Calculated properties

Q: What does DFT-r2SCAN give for Sn4Ge10SiC in P1?
A: The formation energy per atom is 0.2 eV per atom.

Q: What does GW (G₀W₀@r2SCAN) give for Ga6P4SbAs in C222?
A: The computed energy gap is 1.6 eV.

Q: What does PBEsol+DMFT give for Cu$_3$As$_2$O$_8$ in P$\bar{1}$, #2 (uniaxial [100] strain of -2.25%, laterally clamped) (remark: not the ground state)?
A: The max. long-lived d moment (PM state) is 0.892 μ_B and the largest unscreened (instantaneous) d-shell local moment is 0.954 μ_B.

Task: estimate the r2SCAN+SOC result for Li2Y2SiS6 in Cc.
Answer: formation energy per atom -1.7 eV per atom

Q: What does DFT-PBEsol give for aluminum sulfide (Al$_3$S$_4$) in Fd$\bar{3}$m, #227?
A: The lowest zone-center optical phonon frequency (negative if imaginary) is 124.5 cm⁻¹.

Task: estimate the rVV10 result for C7H5P in Pc.
Answer: average volume per atom 12 Å³ per atom

Q: What does PET-OMat-S (machine-learned potential) give for TaRuFeIn intermetallic in F$\bar{4}$3m, #216?
A: The bulk modulus K is 204 GPa.

Task: estimate the PET-OMat-S+D3(BJ) (machine-learned potential) result for KHI$_2$ in R$\bar{3}$m, #166.
Answer: elastic stiffness c11 8.48 GPa, elastic stiffness c12 8.36 GPa, elastic stiffness c13 9.15 GPa, elastic stiffness c33 21.41 GPa and elastic stiffness c44 -0.51 GPa

Task: estimate the DFT-PBEsol result for CaPd$_2$SiP in I4mm, #107.
Answer: average volume per atom 17 Å³ per atom

Q: What does MACE-MPA-0 (machine-learned potential) give for CaAuAl in Pnma?
A: The formation energy per atom is -0.7 eV per atom.

Q: What does DFT-HSE06 give for Sc$_6$AsN$_5$ in P31m, #157 (-0.5% equibiaxial strain in (0001))?
A: The computed direct gap E$_g$,dir is 2.753 eV, the strain energy E$_s$ is 0.355 meV/atom and the avg. in-plane stress (+ = tension) is -0.751 GPa.

Q: What does AM05 give for MgCdCoAs$_2$O$_8$ in P1, #1?
A: The magnetization M is 0.2 μB per atom.